Calculated properties

Q: What does WC give for NiAs-type CrSb (under biaxial strain of +3.6% in the (10-10) plane)?
A: The net magnetization is 1.44 μB/atom.

Task: estimate the PET-OMat-S (machine-learned potential) result for CrO3Y [R-3c] (under biaxial strain of -1% in the (0001) plane).
Answer: volume 11.4 Å³/atom

Q: What does Stillinger-Weber (force field) give for Cd2HgSTe2 [P3m1]?
A: The G_H is 21.42 GPa, the Young's modulus (Voigt–Reuss–Hill average) is 55.81 GPa, the c11 is 76.48 GPa, the c12 is 32.24 GPa, the c13 is 30.79 GPa and the c33 is 84.08 GPa.

Q: What does HSE06@PBE give for LiZnP [F-43m]?
A: The computed smallest direct gap is 2.624 eV.

Task: estimate the DFT (PBEsol) result for ordered Cd0.5Zn0.5S [P-4m2] (pressurized to 1.5 GPa).
Answer: a-axis lattice constant 3.903 angstrom, lattice constant c 5.626 angstrom, crystal density 4.688 g/cm³, mean nearest-neighbour distance 2.366 angstrom, shortest Zn–X distance (X in the first shell) 2.323 angstrom and maximum distance from Zn to its first-shell neighbors 2.323 angstrom

Q: What does DFT (PBE) give for spinel Cr2FeS4 [Fd-3m] ((001) plane strained biaxially by -1.5%, remaining dimensions unchanged) (remark: not the ground state)?
A: The mean nearest-neighbour distance is 2.311 angstrom, the shortest S–X distance (X in the first shell) is 2.277 angstrom and the maximum distance from S to its first-shell neighbors is 2.402 angstrom.

Q: What does r²SCAN+D4 give for Bi3InSe3Te3 [R3m]?
A: The computed energy band gap is 0.41 eV.

Q: What does BLYP+D3(BJ) give for alpha-BeI2 [Ibam] (-0.8% axial strain in the [001] direction)?
A: The computed energy band gap is 4.10 eV.